Simulation summary

Calculations on Sc2CrC3 [P63/mmc] with PBEsol yield a bulk modulus K of 183 GPa.
Calculations on Sr2Br3F13(011) surface [P-1, no. 2] with r2SCAN (remark: perhaps lowered by a distortion) yield a surface energy γ of 0.2 J/m².
Calculations on WBO3 [R-3c, no. 167] with r²SCAN+U yield a largest atom-resolved magnetic moment of 1.58 μ_B, a volume magnetization μ0M of 0.00 T and an energy of the lowest non-ferromagnetic order relative to the ferromagnetic state of -13 meV per magnetic atom.
Calculations on In4ON3 [P-43m, no. 215] with r²SCAN+rVV10 yield a lowest of the three principal plasma energies of 3.38 eV, a second-highest principal plasma energy divided by the highest of 1, a flat-surface solar absorptance of 67 %, a light transmittance τv of a layer of thickness 10 nm under daylight illumination of 96 %, a −ε′/ε″ (633 nm) of 0.00 and a reflectivity R(λ = 633 nm) of 5 %.
With phonons at Γ and the response to a field (r²SCAN), we obtain for BiAlTe [Pnma, no. 62] (temperature: 600, bands: hse06, carriers: electrons, doping: 19) a static dielectric constant used in AMSET of 12.6 and an effective polar phonon energy of 29 meV.
Calculations on FeNi8 [I4/mmm, no. 139] (j: 0.2, double counting: fixed, bands: r2scan, kelvin: 600) with r²SCAN+DMFT at 600 K with J = 0.2 eV and a fixed double counting, paramagnetic, with an assumed rate for phonons (remark: with mostly assumed scattering) yield a DMFT resistivity in the paramagnetic state at 600 K of 38 μΩ-cm.
Calculations on LuAu2ScS4 [Pmc21, no. 26] with r²SCANh (remark: without LO-TO splitting) yield a maximum zone-center phonon frequency (no LO-TO splitting) of 401 1/cm.
Calculations on MgMnV(BO3)2 [Pnn2, no. 34] with r2SCAN yield a shear modulus μ of 65 GPa.
Calculations on AgBe2AlO4 [P-3m1, no. 164] with r2SCAN yield a density ρ of 5.20 g/cm3, a decomposition energy (negative if stable) of 79 meV per atom and a crystal binding energy relative to isolated atoms of 5.68 eV per atom.
Calculations on InGeSe [R-3m, no. 166] with HSE06 yield a calculated Eg^dir of 0.75 eV.
Calculations on TiV2Mo6 [P-31m, no. 162] (spin-orbit: if heavy) with phonons alone in r²SCAN, at 300 K yield a ρph(300 K) from r2SCAN with any SOC correction of 8.61 μΩ-cm and an electron mean free path λ at 300 K (r2SCAN, with any SOC correction) of 9.9 nm.
Calculations on HfB2O5 [Pmn21] with r2SCAN yield a magnetic moment of 0.0 μB per atom.
With r²SCAN+rVV10, we obtain for ordered Cd0.25Zn0.75Se(11-2) surface [C2, no. 5] a surface energy γ of 0.5 J/m².
Calculations on ZnIn2SnP4 [P-42m, no. 111] with G0W0 with spin-orbit coupling yield a calculated Eg of 1.4 eV.
With r²SCAN+rVV10, we obtain for RbPrZnS3(001) surface [Pnma, no. 62] a surface energy γ of 0.5 J/m².
With r2SCAN, we obtain for Ba2Mn3GaAs4 [C222, no. 21] a magnetic moment of 0.5 μB per atom.